Computed values

Within PBEsol, randomly distributed Co_Si substitutional defects in CoSi2 (space group Fm-3m) (12.1 per 100 lattice sites, or 18% of the Si sites, begun with parallel moments) is found to have a typical Co–Co nearest-neighbor distance of 2.29 Å, a typical separation of Co from its nearest Si neighbour of 2.28 Å and a typical Si–Si nearest-neighbor distance of 2.63 Å.